alpha-Ga2O3, substitutional indium on the gallium site, charge-neutral by DFT-r2SCAN → In–O interatomic distance (3 closest O neighbours) 2.06 Å, k_stretch(In–O) for the 3 nearest O atoms 10.7 eV/Å², In–O distance (4th to 6th nearest O atoms) 2.21 Å, In–O stretching force constant for the 4th to 6th nearest O atoms 4.3 eV/Å²